DFT results

crystal, space group, system, functional, remark, result
aluminum, Fm-3m, "vacancy-trapped phosphorus, vacancies in equilibrium, under 1 bar of P2, if no compound forms", DFT-r2SCAN, "not checked against measurements; beyond the dilute limit, so only a formal value", base-10 logarithm of the solid solubility of phosphorus at 100 °C in atoms per matrix atom 0.4; base-10 logarithm of the solid solubility of phosphorus at 400 °C in atoms per matrix atom -1.0; base-10 logarithm of the solid solubility of phosphorus at 800 °C in atoms per matrix atom -1.6
TiSi2, Cmcm, "interstitial P, P takes a site of Si and pushes that atom out, under 1 bar of P2, if no compound forms", DFT-r2SCAN, "not checked against measurements; the lowest interstitial has a host atom off its site, which may take a high barrier to reach; in the undisturbed crystal it would dissolve less, bind to vacancies more strongly and perhaps move faster", base-10 logarithm of the solid solubility of phosphorus at 100 °C in atoms per matrix atom -52.2; base-10 logarithm of the solid solubility of phosphorus at 400 °C in atoms per matrix atom -30.9; base-10 logarithm of the solid solubility of phosphorus at 800 °C in atoms per matrix atom -20.9
RuO2, P42/mnm, "interstitial P, under 1 bar of P2, if no compound forms", RPBE on rescaled r2SCAN geometries, "not checked against measurements; run without spin, though r2SCAN would give the crystal moments; beyond the dilute limit, so only a formal value", base-10 logarithm of the solid solubility of phosphorus at 100 °C in atoms per matrix atom 0.3
NbSi2, P6222, "interstitial P, under 1 bar each of PH3 and H2, if no compound forms", RPBE on rescaled r2SCAN geometries, not checked against measurements, base-10 logarithm of the solid solubility of phosphorus at 100 °C in atoms per matrix atom -42.1; base-10 logarithm of the solid solubility of phosphorus at 400 °C in atoms per matrix atom -23.3; base-10 logarithm of the solid solubility of phosphorus at 800 °C in atoms per matrix atom -14.4
TiSi, Pnma, "interstitial P, under 1 bar each of PH3 and H2, if no compound forms", DFT-r2SCAN, not checked against measurements, base-10 logarithm of the solid solubility of phosphorus at 100 °C in atoms per matrix atom -40.1; base-10 logarithm of the solid solubility of phosphorus at 400 °C in atoms per matrix atom -22.0; base-10 logarithm of the solid solubility of phosphorus at 800 °C in atoms per matrix atom -13.5